Calculated properties

Task: estimate the rev-vdW-DF2 result for solid Ca(C9H18N)2(tmeda) (C9H18N has SMILES CC1(C)CCCC(C)(C)[N-]1) (molecular crystal, space group C2/c, Z = 2 in the primitive cell) (remark: this method missed its lab check on differences between like compounds; this functional's sublimation energies depend on the pseudopotentials).
Answer: electronic sublimation energy (no vibrational corrections) 157.4 kJ/mol, sublimation enthalpy at 298 K, estimated as the static lattice energy magnitude minus 2RT 152.4 kJ/mol, negative of the intermolecular lattice energy 160.7 kJ/mol and conformational energy change from the in-crystal to the relaxed gas-phase geometry -3.3 kJ/mol